Q: What does r2SCAN meta-GGA give for a neutral missing nitrogen atom (VN) in ZrWN (P4/nmm) (supercell size: 24 atoms, reference: pure elements)?
A: The defect formation enthalpy ΔHf is 0.1 eV.

Task: estimate the TASK result for W substituting for Ga in zinc-blende GaSb (F-43m) (1 in 16) (remark: doubtful: a missing or small moment may come from starting with too little spin, or none).
Answer: M_tot per cell 1 μB and maximum local spin moment 0.857 μB